Computed values

| Crystal | Space group | Case | Functional | Remark | Result |
|---|---|---|---|---|---|
| MoN4TiZr2 | I-4m2 | under biaxial strain of +2% in the (001) plane, other dimensions fixed | PBEsol | - | DOS within ~0.2 eV of EF 0.572 states/eV per atom; total energy per atom referenced to zero strain 18.32 meV atom⁻¹; ⟨σ∥⟩ (tension positive) 12.91 GPa |
| NiRuSi4 | R-3m | under 6 GPa pressure | WC | - | DOS within ~0.2 eV of EF 0.335 states/eV per atom |
| CdSeSiTe2 | - | nanosheet, uniaxial ΔL/L0 = +0.5% along the in-plane direction orthogonal to a shortest lattice vector | PBE | doubtful | DOS within ~0.2 eV of EF 0.369 states/eV per atom |
| BrCrMgP | Pmm2 | under +3% shear between [010] and [001] | PBEsol | - | DOS within ~0.2 eV of EF 0.404 states/eV per atom; mean Fermi speed 2.786 10⁵ m/s; spin polarisation near the Fermi level 100 %; maximum atom-resolved spin moment 3.531 Bohr magnetons; total energy per atom referenced to zero strain 0.822 meV atom⁻¹; shear stress τ 0.371 GPa |